With PBEsol, we obtain for a neutral native Bi interstitial (Biᵢ) in BaBiPd₂Sb (Pmm2, #25) (30-atom cell) a density of states within about 0.4 eV of the Fermi level of 0.438 states/eV per atom.
Calculations on FeCo6 (R-3m) with MEAM (force field) yield a shear modulus (Hill average) of 87.82 GPa, a Young's modulus (Hill average) of 230.1 GPa, an elastic constant C11 of 320.3 GPa, an elastic constant C12 of 138.3 GPa, an elastic constant C13 of 136.9 GPa and an elastic constant C33 of 357.0 GPa.
With PBEsol, we obtain for As₃GaIn₂(100) (I4̄m2, #119) (4.2 Å film) a mean distance to the nearest neighbour of 2.507 Å, a distance between the film's outermost nuclei of 3.129 Å and a shortest distance between two atoms of 2.404 Å.
With LDA, we obtain for In6Ga6AsP2Sb9 (P1) (remark: doubtful: it includes the strain energy of another functional's geometry) a formation energy of -0.13 eV per atom.
With MACE-MPA-0+D3(BJ) (machine-learned potential), we obtain for Ge₂HfO₈Ti (P1̄, #2) a formation energy of -2.64 eV per atom.
With PBE, we obtain for Cu₂Ni₃Sn₂(001) (C2/m, #12) (4.8 Å film) a density of states within about 0.2 eV of the Fermi level of 0.792 states/eV per atom.
With r²SCAN, we obtain for a neutral Si vacancy (site 1 of 4) in PbGeSi4 (P3m1) (24-atom cell) a density of states within about 0.4 eV of the Fermi level of 0.232 states/eV per atom.
Calculations on C₂N₂Ti₂VZr (P2/m, #10) with PBE yield a density of 5.848 g/cm³, a mean distance to the nearest neighbour of 2.135 Å, a lattice constant a of 5.329 Å, a lattice constant b of 3.080 Å, a lattice constant c of 10.19 Å and a β of the conventional cell of 100.1 °.
Calculations on C₆HfSi₃Ti₂ (Cm, #8) with PBE yield a volume of 12.3 Å³ per atom.
Calculations on Ge₄HfSi₂Ta₂ (P2, #3) with PET-OMat-S (machine-learned potential) yield a shear modulus (Hill average) of 96.65 GPa, a Young's modulus (Hill average) of 238.3 GPa, a highest zone-centre vibration of the computed cell of 358.9 cm⁻¹ and an energy of mixing from Ta3Ge4Si2 and Hf3Ge4Si2 in the C222 structure of -3.291 meV/atom.
With PBE+D3(BJ), we obtain for Bi3SbSe2Te4 (Pm) a mean spacing of the layers of 9.891 Å.
Calculations on CdHgSSe(112̄0) (R3m, #160) (6.4 Å film) with LDA yield an electron affinity of 4.74 eV.
Calculations on AlBN₂ (Amm2, #38) with r2SCAN+rVV10 yield a volume of 10.6 Å³ per atom.
Calculations on Al₃Ni(112̄0) (R3̄m, #166) (8.5 Å film) with PBEsol yield a density of states within about 0.2 eV of the Fermi level of 0.440 states/eV per atom.
Calculations on neutral Sn on the Pb site (Sn_Pb) in O₂PbSn (P4mm, #99) (32-atom cell) with rev-vdW-DF2 yield a theoretical widest gap near the Fermi level of 0.685 eV and a theoretical gap between filled and empty levels of 0.685 eV.
With PBEsol, we obtain for MgS₄SeZn₄(112̄0) (R3m, #160) (7.7 Å film) an ionization energy of 5.98 eV.
Calculations on C₃Ta₂V (I4/mmm, #139) with PBE yield a formation energy of -0.57 eV per atom.
Calculations on BrCl₂Na₃(110) (I4/mmm, #139) (5.7 Å film) with PET-OMat-S (machine-learned potential) yield a surface energy of 0.12 J/m².
Calculations on a neutral As vacancy in Ga2NAs (P-4m2) (32-atom cell, from the pure elements) with PBEsol yield a formation energy of -0.27 eV.
With PBEsol, we obtain for BeCuIrLi (F4̄3m, #216) (remark: without LO-TO splitting) a highest zone-center phonon of 551 cm⁻¹.
With LDA, we obtain for a neutral Ga vacancy (V_Ga) in BGaSb₂ (R3m, #160) (28-atom cell) a density of states within about 0.4 eV of the Fermi level of 0.190 states/eV per atom.
With LDA, we obtain for BaHfO₆Sc₂ (Pmc2₁, #26) a hole mass (harmonic mean over directions) of 1.520 m_e.
With PBEsol, we obtain for a neutral Ti vacancy in geikielite (MgTiO3) (R-3) (40-atom cell, from the pure elements) a formation energy of 15.42 eV.
With PBE, we obtain for MoN₂Zr (P6̄m2, #187) a lowest optical phonon at the zone centre (negative if imaginary) of 124.1 cm⁻¹.